{"compound": "lutetium orthotantalate (LuTaO₄)", "space_group": "I4₁/a", "method": "HSE06", "calculated band gap [eV]": 6.10}
{"compound": "Pb₂InSbO₆", "space_group": "R3", "method": "r2SCAN+rVV10", "calculated band gap [eV]": 2.31}
{"compound": "MgZn₂(SO₄)₃", "space_group": "I4̄", "method": "r²SCAN", "calculated band gap [eV]": 5.58}
{"compound": "FrTlY₂Te₄", "space_group": "P2/m", "method": "r2SCAN+rVV10", "calculated band gap [eV]": 1.67}